3R-WS2 (R3m), sheet, 2 layers / DFT-LDA / electron band mass 0.30 m0
Na3HF2 (C2/m, no. 12) / GGA-PBE / electron band mass 1.02 m0
Cs4Br3Cl (Im-3m) / GGA-PBEsol / electron band mass 0.30 m0
CdAlGaS4 (C2, no. 5) / GGA-PBE / electron band mass 0.24 m0
Ba2SrHfTi2O9 (Cmmm, no. 65) / GGA-PBE / electron band mass 0.71 m0
Si5C7 (P1) / DFT-LDA / electron band mass 0.52 m0
litharge (lead(II) oxide), ultrathin sheet, thickness 1 layer / DFT-LDA / electron band mass 0.46 m0
Ti2GeO6 (C2, no. 5) / GGA-PBE (remark: doubtful) / electron band mass 1.69 m0
CdInGaSe4 (I-4, no. 82) / GGA-PBE / electron band mass 0.12 m0
Ga2AlSbAs2 (Cm, no. 8) / optB88-vdW (remark: doubtful: the gap is so narrow that the bands may be inverted) / electron band mass 0.04 m0
BaSc2B2O7 (R32, no. 155) / r²SCAN / electron band mass 0.64 m0
Sc3In2GaN6 (P3m1, no. 156) / GGA-PBEsol / electron band mass 0.26 m0
ordered InTe0.5Se0.5 (Cm, no. 8) / r2SCAN+D3(BJ) / electron band mass 0.12 m0
CdZnAl2Ga2O8 (Imm2, no. 44) / DFT-LDA / electron band mass 0.27 m0
ordered ZrS0.5Se1.5 (Cm, no. 8), ultrathin sheet, 3-layer stack / DFT-LDA (remark: doubtful) / electron band mass 0.38 m0
magnesium metagermanate (C2/m, no. 12) / GGA-PBEsol / electron band mass 0.31 m0
ordered In0.5Ga0.5Te (P6_3mc, no. 186), ultrathin sheet, 3-layer stack / PBE+D4 / electron band mass 0.27 m0
CdZn3Se2STe (Cmm2, no. 35) / GGA-PBE / electron band mass 0.09 m0
GaAl4P3As2 (R3m, no. 160) / WC / electron band mass 0.33 m0
tin monoxide (Pmn2_1, no. 31) / DFT-LDA / electron band mass 0.30 m0
ordered In0.75Al0.25Se (P3m1, no. 156) / rev-vdW-DF2 / electron band mass 0.10 m0
KTl2Bi3S6 (C2/m) / DFT-LDA / electron band mass 0.19 m0
In8AlGaAs10 (Pm, no. 6) / r2SCAN+rVV10 (remark: doubtful: the gap is so narrow that the bands may be inverted) / electron band mass 0.02 m0
Na4MgTe2BrCl (I4mm, no. 107) / PBE+D3(BJ) / electron band mass 0.34 m0
CsRb3Na2O6 (Pmm2, no. 25) / GGA-PBEsol / electron band mass 1.56 m0
Li2ReCl6 (R-3, no. 148) / PBE+D3(BJ) (remark: doubtful) / electron band mass 2.32 m0
BiPTa2O4Se4 (Cm) / GGA-PBEsol / electron band mass 0.54 m0
Y2Ga4ScAlN8 (P3m1) / GGA-PBEsol / electron band mass 0.23 m0
CsKPdBr4 (Pmmm, no. 47) / r²SCAN (remark: doubtful) / electron band mass 1.01 m0
ScInO3 (R3c, no. 161) / BLYP / electron band mass 0.42 m0
HfSSe (C2/m, no. 12), ultrathin sheet, thickness 1 layer / PBE+D3(BJ) (remark: doubtful: the k-points may have missed a band edge, or a crossing of bands) / electron band mass 0.37 m0
ZrTiCl8 (P2) / PBE+D3(BJ) (remark: doubtful) / electron band mass 5.56 m0